## clean (0001) surface of ruthenium, reaction Hf(OtBu)4 → C16H35HfO4* + H* (by C-H scission; Hf(OtBu)4 = tetrakis(tert-butoxo)hafnium) at a full inhibitor layer of 3-hexyne (bound by hexyne → C6H9* + ½ H2; 3.2 per nm²), less one molecule per cell,, 1.57 nm² supercell
r2SCAN+rVV10 results
Bader charge of the reacting Ru atom at the transition state: 0.12 e
Bader charge of the reacting C atom at the transition state: -0.20 e
Bader charge of the reacting H atom at the transition state: -0.05 e